Computed values

tetragonal ReMoO$_6$ [P4/mmm] | PBE (remark: doubtful: it includes the strain energy of another functional's geometry) | energy relative to the P4212 ordering -6.678 meV/atom
halite (NaCl) | GW (G0W0 from PBE) | calculated minimum direct energy gap 8.216 eV [experiment: band gap = 8.6 eV (298 K)]
orthorhombic PtPdSi$_2$ [Pmn2$_1$], -0.8% (001) biaxial strain | PET-OMat-S (machine-learned potential) | energy relative to the unstrained structure 1.509 meV/atom | direction-averaged in-plane stress σ$_{ip}$ (positive for tension) -1.904 GPa
Sc2Sb2SeTe5 [Pm] | PBE | average distance from the Sc site to its 6 nearest neighbors 2.916 Å